formula; symmetry; system; theory; remark; result
CrFe2NZn; P4/mmm; -; optB88-vdW; -; "density of electronic states g(E) within roughly 0.2 eV on either side of the Fermi level 0.879 states/eV per atom; spin polarization near the Fermi level -38.17 %; highest spin magnetic moment among all atomic sites 1.945 μB"
LaSb2SrZn2; P-3m1; -; revTPSS; -; average volume per atom 26.3 Å3/atom
In5C3N; P63mc; -; PET-MAD-S 1.6 (machine-learned potential); -; wavenumber of the lowest-lying optical phonon at the Brillouin zone centre (negative if imaginary) 32.93 1/cm
Fe2AlGe; P4/mmm; -; DFT (PBEsol); -; "density of electronic states g(E) within roughly 0.2 eV on either side of the Fermi level 0.862 states/eV per atom; average vF 2.955 10⁵ m/s; spin polarization near the Fermi level -13.86 %; highest spin magnetic moment among all atomic sites 0.096 μB; Hill shear modulus 116.4 GPa; Hill-averaged Young's modulus 295.3 GPa"
YFeAl2; Cmcm; -; PET-OMat-S (machine-learned potential); -; average volume per atom 17.8 Å3/atom
SrMgCdH6; P312; -; SCAN+rVV10; doubtful: the cell and its end members may not have kept one structure; ΔH_mix relative to SrMg2H6 (P-31m) and SrCd2H6 (P-31m) -1.638 meV atom⁻¹
CdPb2S2Se; Cm; +3% biaxial strain parallel to (001); mBEEF; -; average volume per atom 29.5 Å3/atom
Al2GaN4Sc; Cmmm; -; DFT (PBEsol); -; "hole eff. mass (directional harmonic avg.) 0.595 m₀; Hill shear modulus 158.8 GPa; Hill-averaged Young's modulus 390.3 GPa; Poisson's ratio (Voigt–Reuss–Hill average) 0.229; vL (polycrystal) 9.516 km s⁻¹"
CN3Nb2V2; P4mm; -; BLYP; -; density of electronic states g(E) within roughly 0.2 eV on either side of the Fermi level 0.756 states/eV per atom
AuGaZr2; Cmmm; -; r2SCAN meta-GGA; -; computed energy gap 0.00 eV
BaO4Y2; Fd-3m; +1.5% biaxial strain parallel to (110); HSE06 hybrid DFT; -; computed energy gap 4.76 eV
As2Ga5InSb4; P1; -; HSE06 hybrid DFT; -; computed energy gap 0.42 eV
MgO2Zn; R-3m; uniaxial strain ε = +0.8% along [0001]; PBEsol on HSE06 bands + SOC; -; "electron mobility (directional average, 300 K) 217.2 cm² V⁻¹ s⁻¹; electron mobility along the stress direction at 300 K 220.8 cm² V⁻¹ s⁻¹; electron mobility μe at 300 K averaged over directions normal to the stress axis 215.5 cm² V⁻¹ s⁻¹"
AsMg2PRb2; P4mm; -; mBEEF; -; computed direct band gap 2.117 eV
Pd2Sb2YZr; P-3m1; -; DFT (PBEsol); -; "C33 96.58 GPa; C44 38.36 GPa; Poisson's ratio (Voigt–Reuss–Hill average) 0.343; vL (polycrystal) 4.202 km s⁻¹; speed of sound (shear waves, polycrystal) 2.056 km s⁻¹; Debye characteristic temperature from elastic data 251.0 K"
PdAlF6; C2/m; -; r2SCAN+rVV10; without LO-TO splitting; highest phonon wavenumber at q = 0 (without LO–TO splitting) 661 1/cm
S2Y3; R-3m; -; DFT (PBEsol); -; ΔEf -1.71 eV/atom
WZrTi2N4; Pmm2; -; HSE12+SOC; -; computed energy gap 0.00 eV
PdAuZn10; C2/m; -; DFT (PBEsol); without LO-TO splitting; highest phonon wavenumber at q = 0 (without LO–TO splitting) 210 1/cm
AlInN2; P3m1; uniaxial strain ε = -0.75% along [0001]; r2SCAN meta-GGA; -; "strain energy 0.805 meV atom⁻¹; stress along the uniaxial loading direction (positive for tension) -2.013 GPa"
AlCoFeTi; F-43m; -; PET-OMAD-S (machine-learned potential); without LO-TO splitting; highest phonon wavenumber at q = 0 (without LO–TO splitting) 356 1/cm
cubic H2Lu; -; +4.5% shear deformation between [001] and [110]; HSE06 hybrid DFT; -; "density of electronic states g(E) within roughly 0.2 eV on either side of the Fermi level 0.161 states/eV per atom; average vF 8.741 10⁵ m/s; strain energy 5.494 meV atom⁻¹; shear stress τ 3.717 GPa"
As3CuHf2; P-4m2; -; r2SCAN meta-GGA; -; average volume per atom 18.0 Å3/atom
AcNa2S4Y; P2/m; at a pressure of 4.5 GPa; M06-SX; -; computed energy gap 3.43 eV
GeHfO8Sn2; Cmm2; -; DFT (PBEsol); -; static dielectric constant ε0 15.4
HfN3TiV; Imm2; -; DFT (PBEsol); -; "unit-cell parameter a 3.026 Å; cell parameter along the b axis 4.283 Å; length of lattice vector c 9.105 Å; density 8.988 g/cm³; ⟨dNN⟩ 2.092 Å"
O5PTa; P4/nmm; -; HSE06 hybrid DFT; -; ΔEf -2.68 eV/atom
BrClF2RbSc; I4/mmm; -; DFT-LDA; -; computed energy gap 3.93 eV
O8SiSn6; F-43m; +3.38% shear deformation between [110] and [001]; r2SCAN meta-GGA; without LO-TO splitting; highest phonon wavenumber at q = 0 (without LO–TO splitting) 889 1/cm
CuGaRhTi; F-43m; +2.4% biaxial strain parallel to (111); r2SCAN meta-GGA; -; wavenumber of the lowest-lying optical phonon at the Brillouin zone centre (negative if imaginary) 91.62 1/cm
Ag2Mo; R-3m; -; EAM (force field); without LO-TO splitting; highest phonon wavenumber at q = 0 (without LO–TO splitting) 174 1/cm
In2GaAsPSb; Cm; +1.12% shear strain between [100] and [010]; SOGGA; -; "strain energy 0.238 meV atom⁻¹; shear stress τ 0.253 GPa"